| crystal | system | method | remark | result |
|---|---|---|---|---|
| Se-doped BP (F-43m, 6.7×10²⁰ cm⁻³, 1.56% of P sites substituted) | periodic dopants in the neutral charge state, lattice vectors of the r2SCAN-relaxed undoped host, spin-orbit effects omitted | HSE06 on r2SCAN geometries | not checked against measurements | EF relative to the CB edge (undoped host, rigid bands, equal number of added electrons) 0.200 eV; rigid-band density of states at the Fermi level of the undoped host at the same electron concentration 5.2e+21 per eV per cm³ |
| GaSb (space group F-43m) doped with Si to 1.1×10²¹ cm⁻³ (6.25% substitution of Ga) | periodic dopant array, charge state q = 0, cell fixed to the undoped r2SCAN+rVV10 lattice, no SOC | DFT (r2SCAN) | not checked against measurements; the sampled k-points may miss some valleys | EF − E_CBM of the pure host at equal electron concentration with a homogeneous compensating background charge 0.645 eV |
| wz-CdS (P6_3mc) with Al substituting on 6.25% of the Cd sites, 1.2×10²¹ cm⁻³ | periodic dopant array, charge state q = 0, cell fixed to the undoped r2SCAN+rVV10 lattice, no SOC | DFT (r2SCAN) | not checked against measurements | EF − E_CBM of the pure host at equal electron concentration with a homogeneous compensating background charge 1.357 eV |
| Te-doped BP (F-43m, 6.7×10²⁰ cm⁻³, 1.56% of P sites substituted) | periodic dopants in the neutral charge state, lattice vectors of the r2SCAN-relaxed undoped host, spin-orbit effects omitted | DFT (r2SCAN) | not checked against measurements | EF relative to the CB edge (undoped host, rigid bands, equal number of added electrons) 0.193 eV; rigid-band density of states at the Fermi level of the undoped host at the same electron concentration 5.2e+21 per eV per cm³ |
| chlorine-doped cubic-phase SrTiO3 (Pm-3m) (Cl on 1.23% of O sites, 6.2×10²⁰ Cl atoms per cm³) | periodic dopants in the neutral charge state, lattice vectors of the r2SCAN-relaxed undoped host, spin-orbit effects omitted | TASK on r2SCAN geometries | not checked against measurements; forms that distort the whole host were lower | EF − E_CBM of the pure host at equal electron concentration with a homogeneous compensating background charge 0.103 eV |
| S-doped AlP (F-43m, 3.8×10²⁰ cm⁻³, 1.56% of P sites substituted) | periodic dopants in the neutral charge state, lattice vectors of the r2SCAN-relaxed undoped host, spin-orbit effects omitted | HSE06 on r2SCAN geometries | not checked against measurements | EF − E_CBM of the pure host at equal electron concentration with a homogeneous compensating background charge 0.245 eV |
| rhenium-doped 2H-MoSe2 (P63/mmc) at a doping level of 6.7×10²⁰ atoms/cm³ (4.17% Mo-site substitution) | layered bulk crystal, periodic neutral dopants, pristine r2SCAN+rVV10 cell, no SOC | HSE06 on r2SCAN+rVV10 geometries | not checked against measurements | EF relative to the CB edge (undoped host, rigid bands, equal number of added electrons) 0.142 eV; rigid-band density of states at the Fermi level of the undoped host at the same electron concentration 7.4e+21 per eV per cm³ |
| 2H-WS2 (P63/mmc) doped on the S site to Cl/(Cl + S) = 6.25% (2.3×10²¹ cm⁻³) | bulk layered host, neutral dopants in periodic supercell geometry, lattice held at undoped r2SCAN+rVV10 values, site sym. 3m, w/o SOC | HSE06 on r2SCAN+rVV10 geometries | not checked against measurements; another form is close in energy, and other methods may prefer it | EF relative to the CB edge (undoped host, rigid bands, equal number of added electrons) 0.273 eV; rigid-band density of states at the Fermi level of the undoped host at the same electron concentration 1.5e+22 per eV per cm³ |
| GaN (P63mc) with Zr on 6.25% of the Ga sites (2.7×10²¹ cm⁻³) | periodic array of neutral dopants, at the undoped r2SCAN lattice, no spin-orbit coupling | LAK on r2SCAN geometries | not checked against measurements; dopant states pin the Fermi level, so the carrier count is an estimate | Fermi energy measured from the bottom of the conduction band 1.457 eV |
| chlorine-doped cubic-phase ZnS (F-43m) (Cl on 3.12% of S sites, 8.0×10²⁰ Cl atoms per cm³) | periodic dopants in the neutral charge state, lattice vectors of the r2SCAN-relaxed undoped host, spin-orbit effects omitted | HSE06 on r2SCAN geometries | not checked against measurements; the sampled k-points may miss some valleys | Fermi energy measured from the bottom of the conduction band 1.033 eV |
| In2O3 (Ia-3) with Cl on 1.04% of the O sites (4.8×10²⁰ cm⁻³) | periodic array of neutral dopants, at the undoped r2SCAN lattice, no spin-orbit coupling | TASK on r2SCAN geometries | not checked against measurements | Fermi energy measured from the bottom of the conduction band 0.757 eV |
| heavily chlorine-doped GaN (P63mc, 2.78% of the nitrogen replaced, 1.2×10²¹ dopant atoms/cm³) | periodic dopants in the neutral charge state, lattice vectors of the r2SCAN-relaxed undoped host, spin-orbit effects omitted | DFT (r2SCAN) | not checked against measurements; the Fermi level is uncertain | Fermi energy measured from the bottom of the conduction band 1.744 eV |
| BAs (space group F-43m) doped with C to 1.1×10²¹ cm⁻³ (3.12% substitution of B) | periodic dopants in the neutral charge state, lattice vectors of the r2SCAN-relaxed undoped host, spin-orbit effects omitted | LAK on r2SCAN geometries | not checked against measurements | EF − E_CBM of the pure host at equal electron concentration with a homogeneous compensating background charge 0.292 eV |
| BAs (space group F-43m) doped with Sn to 1.1×10²¹ cm⁻³ (3.12% substitution of B) | periodic dopants in the neutral charge state, lattice vectors of the r2SCAN-relaxed undoped host, spin-orbit effects omitted | LAK on r2SCAN geometries | not checked against measurements | EF − E_CBM of the pure host at equal electron concentration with a homogeneous compensating background charge 0.292 eV |
| GaN:Zr (P6₃mc) with [Zr] = 6.1×10²⁰ cm⁻³ (1.39% of Ga sites) | periodic dopants in the neutral charge state, lattice vectors of the r2SCAN-relaxed undoped host, spin-orbit effects omitted | DFT (r2SCAN) | not checked against measurements | EF − E_CBM of the pure host at equal electron concentration with a homogeneous compensating background charge 0.970 eV |
| InSb (F-43m) with Sn on 6.25% of the In sites (9.0×10²⁰ cm⁻³) | periodic array of neutral dopants, at the undoped r2SCAN+rVV10 lattice, no spin-orbit coupling | TASK on r2SCAN geometries | not checked against measurements | EF relative to the CB edge (undoped host, rigid bands, equal number of added electrons) 1.122 eV; rigid-band density of states at the Fermi level of the undoped host at the same electron concentration 4.5e+21 per eV per cm³ |
| wurtzite CdSe (P63mc) with Br on 6.25% of the Se sites (1.1×10²¹ cm⁻³) | periodic array of neutral dopants, at the undoped r2SCAN+rVV10 lattice, no spin-orbit coupling | TASK on r2SCAN geometries | not checked against measurements | EF − E_CBM of the pure host at equal electron concentration with a homogeneous compensating background charge 1.375 eV |
| heavily phosphorus-doped ZnO (P63mc, 6.25% of the zinc replaced, 2.6×10²¹ dopant atoms/cm³) | neutral-dopant supercell, cell held at the pristine r2SCAN lattice, mirror-only site symmetry, spin-orbit coupling omitted | HSE06 on r2SCAN geometries | not checked against measurements | EF − E_CBM of the pure host at equal electron concentration with a homogeneous compensating background charge 1.854 eV |
| Zn2SnO4 (P4122) doped with 1.5×10^21 cm^-3 F on O sites (3.12% substitution) | neutral charge state, periodic dopant images, 3 Zn and 1 Sn nearest neighbours, cell held at the pristine r2SCAN lattice, site symmetry 1, SOC neglected | TASK on r2SCAN geometries | not checked against measurements; another form is close in energy, and other methods may prefer it | EF relative to the CB edge (undoped host, rigid bands, equal number of added electrons) 1.286 eV; rigid-band density of states at the Fermi level of the undoped host at the same electron concentration 2.3e+21 per eV per cm³ |
| SnO2 (space group P42/mnm) with 1.04% of the O atoms replaced by Br (5.7×10²⁰ cm⁻³) | ordered uncharged dopants of point symmetry mm2, r2SCAN-optimized lattice of the undoped material, spin-orbit effects ignored | DFT (r2SCAN) | not checked against measurements; another form is close in energy, and other methods may prefer it | EF relative to the CB edge (undoped host, rigid bands, equal number of added electrons) 0.899 eV; rigid-band density of states at the Fermi level of the undoped host at the same electron concentration 1.2e+21 per eV per cm³ |
| H-doped anatase TiO2 (I41/amd) with 1.56% of the O sites substituted (9.1×10²⁰ cm⁻³) | periodic dopants in the neutral charge state, lattice vectors of the r2SCAN-relaxed undoped host, spin-orbit effects omitted | DFT (r2SCAN) | not checked against measurements | EF relative to the CB edge (undoped host, rigid bands, equal number of added electrons) 0.317 eV; rigid-band density of states at the Fermi level of the undoped host at the same electron concentration 5.3e+21 per eV per cm³ |
| Si3Ge (space group P-4m2) in which Sb replaces 0.521% of the Si atoms (1.9×10²⁰ cm⁻³) | ordered alloy, periodic neutral dopants, 2Si+2Ge neighbor site, undoped r2SCAN lattice parameters, site sym. mm2, w/o SOC | DFT (r2SCAN) | not checked against measurements; another form is close in energy, and other methods may prefer it; the sampled k-points may miss some valleys | EF − E_CBM of the pure host at equal electron concentration with a homogeneous compensating background charge 0.225 eV |
| Zn2SnO4 (P4122) with Ta on 12.5% of the Sn sites (1.5×10²¹ cm⁻³) | periodic array of neutral dopants, at the undoped r2SCAN lattice, no spin-orbit coupling | HSE06 on r2SCAN geometries | not checked against measurements | EF relative to the CB edge (undoped host, rigid bands, equal number of added electrons) 1.385 eV; rigid-band density of states at the Fermi level of the undoped host at the same electron concentration 2.2e+21 per eV per cm³ |
| Zn2SnO4 (P4122) with substitutional Si_Zn on 3.12% of Zn sites, 7.7×10²⁰ /cm³ | periodic supercell, dopant charge state q = 0, site next to 4 O, undoped r2SCAN cell parameters, site point group 2, SOC not included | LAK on r2SCAN geometries | not checked against measurements; another form is close in energy, and other methods may prefer it | EF relative to the CB edge (undoped host, rigid bands, equal number of added electrons) 1.361 eV; rigid-band density of states at the Fermi level of the undoped host at the same electron concentration 2.2e+21 per eV per cm³ |
| InGaZnO4 (space group R3m) doped with 1.4×10²¹ cm⁻³ Ta on 11.1% of the Ga sites | crystal with separate Ga and Zn layers, neutral dopants in a periodic supercell, undoped r2SCAN lattice parameters, Cs site symmetry, without SOC | TASK on r2SCAN geometries | not checked against measurements; another form is close in energy, and other methods may prefer it | EF − E_CBM of the pure host at equal electron concentration with a homogeneous compensating background charge 1.814 eV |
| ZnO:Ce (P6₃mc) with [Ce] = 8.8×10²⁰ cm⁻³ (2.08% of Zn sites) | neutral-dopant supercell, cell held at the pristine r2SCAN lattice, mirror-only site symmetry, spin-orbit coupling omitted | LAK on r2SCAN geometries | not checked against measurements; another form is close in energy, and other methods may prefer it; the relaxation didn't fully converge | EF − E_CBM of the pure host at equal electron concentration with a homogeneous compensating background charge 1.026 eV |